- Br3CoCs [P6_3/mmc, No. 194]: r²SCAN+U largest atomic magnetic moment 2.67 μB, net magnetization 0.00 T, ferromagnetic stabilization energy relative to the lowest competing magnetic order -2 meV per magnetic atom
- CaNi(CN)2 [Cm]: r²SCAN+rVV10 calculated energy gap 0.75 eV
- Ho2Tl [P6_3/mmc, No. 194]: PBE mean atomic volume 28.0 Å³/atom
- Fe12GaN4 [Im-3]: r2SCAN mean atomic volume 10.9 Å³/atom
- LiBeVO4 [I212121]: r²SCAN+U mean atomic volume 9.8 Å³/atom
- Mg2Hf5O12 [P-1]: r2SCAN net spin moment 0.00 μ_B/atom
- cesium fluorosilicate [Fm-3m, No. 225]: HSE06 calculated energy gap 9.33 eV
- K3NaO8Ru2 [P-3m1, No. 164]: r2SCAN calculated energy gap 1.23 eV
- CaPbPd [Pnma, No. 62]: r2SCAN rigidity modulus 20 GPa, elastic modulus (E) 53 GPa
- PbTh [P6_3/mmc, No. 194]: r2SCAN net spin moment 0.00 μ_B/atom
- RuSi3Th2 [Fmmm, No. 69]: r2SCAN calculated density 8.72 g/cc, ΔE vs. competing phases -28 meV atom⁻¹, cohesive energy E_c 6.22 eV/atom, DOS at the Fermi level 0.50 per eV per atom
- tetragonal BaCoS2 [P4/nmm, No. 129], double counting: following, kelvin: 600: PBEsol+DMFT at 600 K magnetic-ion contribution to the states at the poorer edge of the DMFT gap (0 if there is no gap or a wide band sets it) 49 %
- nitinol [P31m, No. 157]: r2SCAN largest atomic magnetic moment 0.37 μB, net magnetization 0.17 T, Fermi-level spin polarization magnitude 28 %, ferromagnetic stabilization energy relative to the lowest competing magnetic order 22 meV per magnetic atom
- potassium tetrafluoroiodate [P4/mmm, No. 123]: PBE0 net spin moment 0.00 μ_B/atom
- AsBaNa [P6_3/mmc, No. 194]: HSEsol calculated energy gap 1.05 eV
- Be2H6Mg [I4/mcm, No. 140]: r2SCAN net spin moment 0.00 μ_B/atom